CSi [P6₃mc], Si-site W impurity at the basal 30° Shockley partial dislocation with C core, 4H polytype, Burgers vector 1/3⟨1-100⟩, line along ⟨11-20⟩, glide plane (0001), core structure: glide set, with its core atoms paired along the line, one defect per 12.3 Å of line by DFT-r2SCAN (remark: this method missed its lab check in Si) => binding energy to the dislocation (positive if they attract, Fermi level at mid-gap, charge 0 at the core and +1 in the bulk) 1.77 eV, binding energy to the dislocation (positive if they attract, charge +2) 0.67 eV, binding energy to the dislocation (positive if they attract, charge +1) 1.48 eV, binding energy to the dislocation (positive if they attract, charge 0) 1.81 eV